Computed values

The reaction Ru(EtCp)* + H2 → RuH(EtCp)* + H* (with that H on an atom that held the fragment) on TiN(111), with a full layer of O in the places of the next N, and H on one O in three, carrying the product of O-H* + Ru(EtCp)(NC4H4) → O-Ru(EtCp)* + pyrrole (cell footprint 0.93 nm², gas pressure set to 10 Pa) was studied in transition-state theory on r2SCAN+rVV10 (remark: not checked against measurements; the precursor's own reaction is doubtful; the product can fall back, so it assumes a further step that takes 1 s), where its lg(r_net / s⁻¹) per site, competing pathways excluded, T = 150 °C equals -16.2, its lg(r_net / s⁻¹) per site, competing pathways excluded, T = 250 °C equals -15.2, its lg(r_net / s⁻¹) per site, competing pathways excluded, T = 350 °C equals -14.5 and its lg(r_net / s⁻¹) per site, competing pathways excluded, T = 450 °C equals -14.0.
The reaction O-H* + MoO2(acac)2 → O-MoO2(acac)* + Hacac (MoO2(acac)2 = bis(acetylacetonato)dioxomolybdenum) at a full inhibitor layer of acetylacetone (enol) (bound by Hacac + OH* → C5H7O2* + H2O; 3.6 per nm²) on amorphous Al2O3 surface with an OH density of 7.2 nm⁻² (cell footprint 1.11 nm², gas pressure set to 10 Pa) was studied in transition-state theory on r2SCAN+rVV10 (remark: not checked against measurements; crowded by its periodic images; one patch of a glass that a learned potential made; the slab has a lower form; with estimated vibrations), where its lg(r_net / s⁻¹) per site, competing pathways excluded, T = 150 °C equals -24.8, its lg(r_net / s⁻¹) per site, competing pathways excluded, T = 250 °C equals -20.9 and its lg(r_net / s⁻¹) per site, competing pathways excluded, T = 350 °C equals -18.3.
The reaction Hf(NMe2)4 → C8H23HfN4* + H* (by C-H scission, on the surface's metal atoms; Hf(NMe2)4 = tetrakis(dimethylamido)hafnium) on bare β-Mo2N(001) (1.44 nm² cell, gas at 10 Pa) was studied in transition-state theory on optB88-vdW//r2SCAN+rVV10 (remark: r2SCAN+rVV10 missed its lab check on sticking probabilities; assumes that the H is carried off; its electronic state is in doubt; r2SCAN+rVV10's magnetism here may be an artefact; the slab has a lower form), where its lg(r_net / s⁻¹) per site, competing pathways excluded, T = 150 °C equals 4.1, its lg(r_net / s⁻¹) per site, competing pathways excluded, T = 250 °C equals 4.1, its lg(r_net / s⁻¹) per site, competing pathways excluded, T = 350 °C equals 4.0 and its lg(r_net / s⁻¹) per site, competing pathways excluded, T = 450 °C equals 4.0.
Within transition-state theory on r2SCAN+rVV10, the reaction Hf(MeCp)2Me2 → C14H19Hf* + H* (by C-H scission; Hf(MeCp)2Me2 = dimethylbis(methylcyclopentadienyl)hafnium) at a full inhibitor layer of (dimethylamino)trimethylsilane (bound by SiMe3(NMe2) → SiC5H14N* + ½ H2; 2.0 per nm²), less one molecule per cell, on clean W(110) surface (cell footprint 1.48 nm², gas pressure set to 10 Pa) (remark: not checked against measurements; other bonds change too; with estimated vibrations) is found to have a lg(r_net / s⁻¹) per site, competing pathways excluded, T = 150 °C of 4.1, a lg(r_net / s⁻¹) per site, competing pathways excluded, T = 250 °C of 4.1 and a lg(r_net / s⁻¹) per site, competing pathways excluded, T = 350 °C of 4.0.
Within transition-state theory on rev-vdW-DF2//r2SCAN+rVV10, the reaction Si3H8 → SiH(SiH3)2* + H* on amorphous HfO2 surface with an OH density of 6.7 nm⁻² (cell footprint 1.19 nm², gas pressure set to 10 Pa) (remark: this method missed its lab check on sticking probabilities; one patch of a glass that a learned potential made; the product can fall back, so it assumes a further step that takes 1 s; with estimated vibrations) is found to have a lg(r_net / s⁻¹) per site, competing pathways excluded, T = 150 °C of -19.2, a lg(r_net / s⁻¹) per site, competing pathways excluded, T = 250 °C of -18.4, a lg(r_net / s⁻¹) per site, competing pathways excluded, T = 350 °C of -17.8 and a lg(r_net / s⁻¹) per site, competing pathways excluded, T = 450 °C of -17.4.
Within transition-state theory on r2SCAN+rVV10, the reaction Ru(EtCp)* + H2 → RuH(EtCp)* + H* (with that H on an atom that held the fragment) on product state of O-H* + Ru(EtCp)(NC4H4) → O-Ru(EtCp)* + pyrrole on a-SiO2 at 4.1 OH nm⁻² (cell footprint 1.45 nm², gas pressure set to 10 Pa) (remark: not checked against measurements; no saddle was found; one patch of a glass that a learned potential made; the precursor's own reaction is doubtful; the product can fall back, so it assumes a further step that takes 1 s; the slab has a lower form) is found to have a lg(r_net / s⁻¹) per site, competing pathways excluded, T = 150 °C of -17.2, a lg(r_net / s⁻¹) per site, competing pathways excluded, T = 250 °C of -15.9, a lg(r_net / s⁻¹) per site, competing pathways excluded, T = 350 °C of -15.1 and a lg(r_net / s⁻¹) per site, competing pathways excluded, T = 450 °C of -14.5.
Within transition-state theory on optB88-vdW//r2SCAN+rVV10, the reaction O-H* + RuCpEt(CO)2 → O-RuEt(CO)2* + CpH (RuCpEt(CO)2 = dicarbonyl(cyclopentadienyl)(ethyl)ruthenium) on wurtzite CoO(0001) with 5.7 bridging OH per nm² (a model of cobalt's native oxide) (1.40 nm² cell, gas at 10 Pa) (remark: r2SCAN+rVV10 missed its lab check on sticking probabilities; this method nearly closes the oxide's gap) is found to have a lg(r_net / s⁻¹) per site, competing pathways excluded, T = 150 °C of -4.6, a lg(r_net / s⁻¹) per site, competing pathways excluded, T = 250 °C of -4.1, a lg(r_net / s⁻¹) per site, competing pathways excluded, T = 350 °C of -3.8 and a lg(r_net / s⁻¹) per site, competing pathways excluded, T = 450 °C of -3.5.
The reaction Mo(NMe2)3* + H2 → MoH(NMe2)2* + HNMe2 on Cu2O(100) with 5.6 bridging OH per nm² (a model of copper's native oxide), carrying the product of O-H* + Mo(NMe2)4 → O-Mo(NMe2)3* + HNMe2 (cell footprint 1.43 nm², gas pressure set to 10 Pa) was studied in transition-state theory on rev-vdW-DF2//r2SCAN+rVV10 (remark: not checked against measurements; a structure isn't fully relaxed; its electronic state is in doubt), where its lg(r_net / s⁻¹) per site, competing pathways excluded, T = 150 °C equals -10.6, its lg(r_net / s⁻¹) per site, competing pathways excluded, T = 250 °C equals -8.2, its lg(r_net / s⁻¹) per site, competing pathways excluded, T = 350 °C equals -6.6 and its lg(r_net / s⁻¹) per site, competing pathways excluded, T = 450 °C equals -5.4.
The reaction Si-H* + MoF6 → Si-F* + MoHF5 on (0001) face of 4H-SiC with a single hydrogen atom on every outermost silicon (cell footprint 0.98 nm², gas pressure set to 10 Pa) was studied in transition-state theory on optB88-vdW//r2SCAN+rVV10 (remark: r2SCAN+rVV10 missed its lab check on sticking probabilities; an electron probably moves on adsorption; on the hexagonally stacked one of this polytype's two terraces), where its lg(r_net / s⁻¹) per site, competing pathways excluded, T = 150 °C equals -13.4, its lg(r_net / s⁻¹) per site, competing pathways excluded, T = 250 °C equals -10.8, its lg(r_net / s⁻¹) per site, competing pathways excluded, T = 350 °C equals -9.1 and its lg(r_net / s⁻¹) per site, competing pathways excluded, T = 450 °C equals -7.8.
Within transition-state theory on rev-vdW-DF2//r2SCAN+rVV10, the reaction [C4H9S]* + InCp → C5H5* + [C4H9S]In (InCp = (cyclopentadienyl)indium) at a full inhibitor layer of butanethiol (bound by BuSH → C4H9S* + ½ H2; 5.9 per nm²), less one molecule per cell, on clean Mo(110) surface (cell footprint 1.54 nm², gas pressure set to 10 Pa) (remark: not checked against measurements; from a constrained structure, not a true saddle; with estimated vibrations) is found to have a lg(r_net / s⁻¹) per site, competing pathways excluded, T = 150 °C of -17.1, a lg(r_net / s⁻¹) per site, competing pathways excluded, T = 250 °C of -12.7 and a lg(r_net / s⁻¹) per site, competing pathways excluded, T = 350 °C of -9.7.
Within transition-state theory on optB88-vdW//r2SCAN+rVV10, the reaction Ru(tmm)(CO)3 → C7H5O3Ru* + H* (by C-H scission; Ru(tmm)(CO)3 = tricarbonyl(trimethylenemethane)ruthenium) at a full inhibitor layer of (tert-butyl)(dimethylamino)dimethylsilane (bound by SiMe2(tBu)(NMe2) → SiC8H20N* + ½ H2; 1.9 per nm²) on clean Ru(0001) surface (cell footprint 1.57 nm², gas pressure set to 10 Pa) (remark: not checked against measurements; an unconfirmed saddle; assumes that the H is carried off; the inhibitors move aside, over an unknown barrier; with estimated vibrations) is found to have a lg(r_net / s⁻¹) per site, competing pathways excluded, T = 150 °C of -12.5, a lg(r_net / s⁻¹) per site, competing pathways excluded, T = 250 °C of -10.4 and a lg(r_net / s⁻¹) per site, competing pathways excluded, T = 350 °C of -8.9.
The reaction Ru(cymene)(chd·H)* + H2 → Ru(chd·H)(H2)* + cymene (with further changes of bonds) on Si(100)-(2×1), with one H on each dimer atom, carrying the product of Si-H* + Ru(cymene)(chd) → Si-Ru(cymene)(chd·H)* (cell footprint 1.18 nm², gas pressure set to 10 Pa) was studied in transition-state theory on ωB97M-V//r2SCAN+rVV10 (remark: not checked against measurements; a lower path may exist; other bonds change too; the precursor's own reaction is doubtful; with estimated vibrations), where its lg(r_net / s⁻¹) per site, competing pathways excluded, T = 150 °C equals -11.9, its lg(r_net / s⁻¹) per site, competing pathways excluded, T = 250 °C equals -8.8, its lg(r_net / s⁻¹) per site, competing pathways excluded, T = 350 °C equals -6.8 and its lg(r_net / s⁻¹) per site, competing pathways excluded, T = 450 °C equals -5.2.
Within transition-state theory on rev-vdW-DF2//r2SCAN+rVV10, the reaction C4H12NSi* → CH3* + C3H9NSi* at a full inhibitor layer of bis(dimethylamino)dimethylsilane (bound by SiMe2(NMe2)2 → SiC4H12N* + C2H6N*; 1.3 per nm²) on clean (001) surface of C54-TiSi2 (1.57 nm² supercell) (remark: r2SCAN+rVV10 missed its lab check on layers' densities and losses; faster ways of decomposing weren't searched; the product can fall back, so it assumes a further step that takes 1 s; the products may lie far above their lowest places; the slab has a lower form; with estimated vibrations) is found to have a lg(r_net / s⁻¹) per site, competing pathways excluded, T = 150 °C of -5.5, a lg(r_net / s⁻¹) per site, competing pathways excluded, T = 250 °C of -4.6, a lg(r_net / s⁻¹) per site, competing pathways excluded, T = 350 °C of -4.0 and a lg(r_net / s⁻¹) per site, competing pathways excluded, T = 450 °C of -3.5.
Within transition-state theory on optB88-vdW//r2SCAN+rVV10, the reaction Ir(MeCp)(chd) → Ir(MeCp)* + chd* (Ir(MeCp)(chd) = (1,3-cyclohexadiene)(methylcyclopentadienyl)iridium) on clean Cu(111) surface (cell footprint 0.88 nm², gas pressure set to 10 Pa) (remark: r2SCAN+rVV10 missed its lab check on sticking probabilities; a by-product's leaving isn't counted; the product can fall back, so it assumes a further step that takes 1 s; with estimated vibrations) is found to have a lg(r_net / s⁻¹) per site, competing pathways excluded, T = 150 °C of -1.7, a lg(r_net / s⁻¹) per site, competing pathways excluded, T = 250 °C of -2.0, a lg(r_net / s⁻¹) per site, competing pathways excluded, T = 350 °C of -3.3 and a lg(r_net / s⁻¹) per site, competing pathways excluded, T = 450 °C of -4.4.
The reaction MoO2Cl2 → MoO2Cl* + Cl* at a full inhibitor layer of acetic acid (bound by AcOH → C2H3O2* + ½ H2; 7.2 per nm²), less one molecule per cell, on bare Pt(111) (1.67 nm² cell, gas at 10 Pa) was studied in transition-state theory on optB88-vdW//r2SCAN+rVV10 (remark: not checked against measurements; an inhibitor lifts off the surface, over an unknown barrier; from a constrained structure, not a true saddle; includes a rearrangement of the surface; the inhibitors move aside, over an unknown barrier; the product can fall back, so it assumes a further step that takes 1 s; the top may be a constrained point on the way into the layer; with estimated vibrations), where its lg(r_net / s⁻¹) per site, competing pathways excluded, T = 250 °C equals -6.6, its lg(r_net / s⁻¹) per site, competing pathways excluded, T = 400 °C equals -8.0 and its lg(r_net / s⁻¹) per site, competing pathways excluded, T = 550 °C equals -8.9.
Within transition-state theory on ωB97M-V//r2SCAN+rVV10, the reaction N-[C6H12BO2]* + HfCl4 → N-HfCl3* + [C6H12BO2]Cl at a full inhibitor layer of pinacolborane (bound by HBpin + H* → BC6H12O2* + H2; 1.7 per nm²) on a-Si3N4 surface bearing 4.3 NH2 groups and 4.3 NH groups per nm² (cell footprint 1.16 nm², gas pressure set to 10 Pa) (remark: not checked against measurements; an unconfirmed saddle; its edge-sharing tetrahedra may be unusually reactive; one patch of a glass that a learned potential made; the slab has a lower form; with estimated vibrations) is found to have a lg(r_net / s⁻¹) per site, competing pathways excluded, T = 150 °C of -8.3, a lg(r_net / s⁻¹) per site, competing pathways excluded, T = 250 °C of -4.2 and a lg(r_net / s⁻¹) per site, competing pathways excluded, T = 350 °C of -1.4.